Computed values

Task: estimate the SCAN+rVV10 result for a (110) slab of magnesium boronitride (Mg3BN3) (P4/mmm, tetragonal) (10.9-Å-thick slab) (remark: doubtful: it includes the strain energy of another functional's geometry).
Answer: E_surf 0.97 J/m²

Task: estimate the MACE-MPA-0 (machine-learned potential) result for HfZr4Zn (P4/mmm, tetragonal).
Answer: G_VRH 28.70 GPa, polycrystalline Young's modulus (Hill) 78.17 GPa, stiffness matrix element C11 132.8 GPa, stiffness matrix element C12 56.16 GPa, stiffness matrix element C13 90.61 GPa and stiffness matrix element C33 109.1 GPa

Task: estimate the WC result for KGaH2 (Cmcm, orthorhombic).
Answer: computed smallest direct gap 1.152 eV

Task: estimate the DFT-PBEsol result for In3GaAl2AsP5 (Cm).
Answer: formation energy -0.33 eV per atom

Q: What does DFT-PBEsol give for a (010) slab of SrMgAu (Pnma, orthorhombic) (4.5-Å-thick slab)?
A: The density of states N(E) averaged over approximately E_F ± 0.2 eV is 0.607 states/eV per atom.

Task: estimate the DFT-HSE06 result for MoSn4S10 (C2/m, monoclinic) (remark: doubtful: it includes the strain energy of another functional's geometry).
Answer: formation energy -0.42 eV per atom

Q: What does DFT-HSE06 give for a neutral Al vacancy (V(Al)) in AlB2P3 (Pmm2, orthorhombic) (supercell size: 48 atoms)?
A: The computed width of the largest electronic gap close to E_F is 0.400 eV and the computed E_LUMO − E_HOMO is 0.000 eV.

Q: What does optB88-vdW give for HfMnPd14 (P4/mmm, tetragonal)?
A: The density of states N(E) averaged over approximately E_F ± 0.4 eV is 1.015 states/eV per atom, the spin polarization near E_F is -0.48 % and the largest on-site spin moment is 3.978 μ_B.

Q: What does SCAN give for TiOs2Si (Fm-3m)?
A: The V/N is 13.3 A^3/atom.

Q: What does BEEF-vdW give for a Si-for-As substitution (Si(As)) in gasparite-(La) (lanthanum orthoarsenate) (substitution level 1/4)?
A: The total spin moment m_s of the cell is 1 μ_B and the largest on-site spin moment is 0.518 μ_B.

Q: What does PET-MAD-S 1.6+D3(BJ) (machine-learned potential) give for Al2Ga4AsP5 (P1, triclinic)?
A: The bulk modulus K is 80 GPa.

Q: What does DFT-PBEsol give for Mg2PtPd (Cmmm, orthorhombic)?
A: The density of states N(E) averaged over approximately E_F ± 0.4 eV is 0.234 states/eV per atom, the G_VRH is 51.98 GPa, the polycrystalline Young's modulus (Hill) is 136.5 GPa and the Poisson's ratio (Voigt–Reuss–Hill average) is 0.312.

Task: estimate the DFT-PBEsol result for ordered SrMg0.25Zn0.75 (Pmm2, orthorhombic).
Answer: density of states N(E) averaged over approximately E_F ± 0.4 eV 0.917 states/eV per atom

Q: What does vdW-DF2 give for a substitutional Rh impurity (Rh(Au)) in face-centered cubic gold (substitution level 1/27) (remark: doubtful)?
A: The density of states N(E) averaged over approximately E_F ± 0.4 eV is 0.287 states/eV per atom.

Task: estimate the MACE-MPA-0 (machine-learned potential) result for Pd substituting for In in zinc-blende InP (F-43m) (1 in 16).
Answer: ΔE_sub 0.66 eV

Task: estimate the r2SCAN+rVV10 result for a Co-for-Zn substitution (Co(Zn)) (site 2 of 3) in Sr2AuZn4Sn3 (C222, orthorhombic) (substitution level 1/12).
Answer: density of states N(E) averaged over approximately E_F ± 0.4 eV 0.327 states/eV per atom, spin polarization near E_F -4.14 %, total spin moment m_s of the cell 1.935 μ_B and largest on-site spin moment 1.774 μ_B

Q: What does DFT-PBEsol give for a Cd-for-Sc substitution (Cd(Sc)) in Sc2In2GaN5 (Immm, orthorhombic) (substitution level 1/6)?
A: The ΔE_sub is 6.04 eV.

Task: estimate the PBEsol+DMFT result for an Au-for-Fe substitution (Au(Fe)) in iron monoboride (FeB) (Cmcm, orthorhombic) (substitution level 1/12).
Answer: maximum long-time d-shell magnetic moment in the paramagnetic phase 1.321 μ_B and largest unscreened (instantaneous) d-shell local moment 2.051 μ_B

Q: What does r2SCAN+rVV10 give for LiMn3Pt4Sn4 (P-43m, cubic)?
A: The V/N is 19.7 A^3/atom.

Task: estimate the WC result for a (100) slab of Ti5MoCu2 (I4/mmm, tetragonal) (11.1-Å-thick slab) (remark: doubtful: it includes the strain energy of another functional's geometry).
Answer: E_surf 2.07 J/m²

Task: estimate the rVV10 result for a Ni-for-Pd substitution (Ni(Pd)) in 1T-palladium diselenide (substitution level 1/9).
Answer: density of states N(E) averaged over approximately E_F ± 0.4 eV 0.444 states/eV per atom

Task: estimate the MACE-MPA-0 (machine-learned potential) result for a Ge-for-Si substitution (Ge(Si)) in Ni7Si (Fm-3m, cubic) (substitution level 1/4).
Answer: ΔE_sub 0.61 eV

Task: estimate the SevenNet-l3i5 (machine-learned potential) result for BaCaAg2SeTeF2 (Imm2, orthorhombic).
Answer: bulk modulus K 44 GPa

Task: estimate the DFT-r2SCAN result for a (10-11) slab of Sc4Co2Cu (R-3m, rhombohedral) (11.2-Å-thick slab).
Answer: ⟨d_NN⟩ 2.553 Å, separation of the film's two opposite outermost atomic planes 10.31 Å and minimum atomic pair distance r_min 2.401 Å

Task: estimate the PET-MAD-S 1.6 (machine-learned potential) result for HfNbZr2Ti4As4 (Amm2).
Answer: bulk modulus K 127 GPa

Q: What does DFT-r2SCAN give for an Ir-for-Os substitution (Ir(Os)) in Li4OsH6 (R-3c, rhombohedral) (substitution level 1/4) (remark: doubtful)?
A: The total spin moment m_s of the cell is 0.407 μ_B and the largest on-site spin moment is 0.068 μ_B.

Q: What does r2SCAN-L give for Rb2NaIrCl6 (P-3m1)?
A: The average electron effective mass is 1.48 m0.

Task: estimate the PBEsol+D3(BJ) result for an ultrathin sheet of Bi2Sb4Se3Te6 (Cm, monoclinic) (number of layers: 2) (remark: doubtful).
Answer: ionization potential (IP) 4.88 eV

Task: estimate the DFT-PBEsol result for a (110) slab of MgSc2Ir (Fm-3m, cubic) (11.7-Å-thick slab).
Answer: WF 4.00 eV

Task: estimate the PET-OMat-S (machine-learned potential) result for Co8NiPt2 (Cm).
Answer: G_VRH 89.34 GPa, polycrystalline Young's modulus (Hill) 218.3 GPa, highest Γ-point phonon frequency of the simulation cell 244.0 1/cm, energy of mixing ΔE_mix (reference states: Co8Ni3 and Co8Pt3, both in space group C2/m) 1.331 meV atom⁻¹, Poisson's ratio (Voigt–Reuss–Hill average) 0.222 and longitudinal sound velocity v_l (polycrystalline) 4.607 km s⁻¹

Task: estimate the MVS result for a (100) slab of Rh8Pd (I4/mmm, tetragonal) (8.0-Å-thick slab).
Answer: density of states N(E) averaged over approximately E_F ± 0.2 eV 1.785 states/eV per atom

Task: estimate the DFT-PBEsol result for a (100) slab of RbK2OsO4 (I-4m2, tetragonal) (6.3-Å-thick slab).
Answer: electron affinity χ 2.89 eV